DFT results

v2-sregTM run on Nb2ReS4Se2 (No. 156) finished: average DOS within approximately ±0.2 eV of the Fermi level = 0.777 states/eV per atom, largest single-site spin moment (m_max) = 0.490 μ_B
HISS run on Pt3Au2Ga2 (No. 166) finished: average DOS within approximately ±0.2 eV of the Fermi level = 0.343 states/eV per atom, Hill-averaged shear modulus G_H = 30.98 GPa, VRH-averaged elastic modulus E = 87.37 GPa, Voigt-Reuss-Hill Poisson ratio ν_VRH = 0.410, polycrystalline longitudinal elastic wave velocity v_l = 3.543 km s⁻¹, transverse wave speed c_T in a polycrystalline solid = 1.382 km s⁻¹
AM05 run on La3RuPb (Pm-3m) finished: average DOS within approximately ±0.2 eV of the Fermi level = 0.624 states/eV per atom
OFR2 run on Ir3Au (P4/mmm) finished: average DOS within approximately ±0.2 eV of the Fermi level = 0.797 states/eV per atom, mean carrier speed at the Fermi energy = 5.293 10⁵ m/s, energy per atom referenced to the I4/mmm structure = -137.8 meV/atom
DFT-HSE06 run on CaRhFeAsP (No. 44), sheared by +0.75% between the [010] and [001] axes finished: average DOS within approximately ±0.2 eV of the Fermi level = 0.287 states/eV per atom
DFT (LDA) run on YTiPd6 (Pmm2) finished: average DOS within approximately ±0.2 eV of the Fermi level = 0.410 states/eV per atom
DFT-r2SCAN run on Ti6O (No. 162), ε_[0001] = +2%, uniaxial finished: average DOS within approximately ±0.2 eV of the Fermi level = 0.729 states/eV per atom, strain energy E_s = 4.830 meV/atom, uniaxial stress (tension positive) = 4.815 GPa
AM05 run on Mg5Zr4 (I4/mmm), +2% biaxial strain in the (110) plane finished: average DOS within approximately ±0.2 eV of the Fermi level = 0.723 states/eV per atom